First-principles data

Ta5Al in Cmmm; HSE06; atomic volume: 17.7 Å^3/atom
TaVAl in Imma, No. 74; PBEsol; atomic volume: 15.1 Å^3/atom
V5MoSi2 in P-4m2, No. 115; r2SCAN; atomic volume: 13.1 Å^3/atom
In2Ga5P6Sb in R3m; r2SCANh; atomic volume: 22.8 Å^3/atom
Cs2Au2Se3S in Amm2, No. 38; r2SCAN; atomic volume: 32.0 Å^3/atom
NaLuTe2 in R-3m, No. 166; LDA; atomic volume: 28.3 Å^3/atom
SrSnF6 in R-3; r2SCAN; atomic volume: 20.4 Å^3/atom
La2NbAsO8 in I-4m2, No. 119; r2SCAN; atomic volume: 15.8 Å^3/atom